Simulation summary

amorphous InGaZnO4, O atom (neighbours Ga at 1.89 Å (which has 5 O), Zn at 2.11 Å (5 O), In at 2.14 Å (5 O), In at 2.29 Å (5 O); 2.58 Å from the defect) at an O vacancy holding one H (charge +1; as H on metal; the missing O was bonded to 3 In and 1 Zn; nearest metals Zn at 1.8 Å, In at 2.2 Å, In at 2.3 Å, In at 2.5 Å and Zn at 3.0 Å) by r²SCAN (remark: such values missed their lab check; a learned potential made the glass) → ¹⁷O quadrupolar coupling constant C_Q 4.00 MHz, η_Q 0.43